Calculated properties

## alpha-Al2O3 in R-3c, interstitial Ir, charge +2, spin 1/2, about Ci symmetry, nucleus: Al with 6 O at 1.78 to 2.15 Å, 2.29 Å from the atom with the most spin, mean of 2 alike
DD-PBE0 on HSE06 geometries results
remark: the isotropic part lacks core polarization
isotropic ²⁷Al hyperfine coupling a: -11.8 MHz
axial ²⁷Al hyperfine coupling b (A∥ = a + 2b): 0.84 MHz

## wurtzite aluminum nitride in P63mc, C dopant on a N site next to a Zn dopant on an Al site, charge -1, spin 1/2, about C3v symmetry, nucleus: Al with 3 N at 1.89 to 1.92 Å and 1 C at 1.91 Å, 1.91 Å from the atom with the most spin, mean of 3 alike
HSE results
remark: the isotropic part lacks core polarization
isotropic ²⁷Al hyperfine coupling a: -25.8 MHz
axial ²⁷Al hyperfine coupling b (A∥ = a + 2b): 1.87 MHz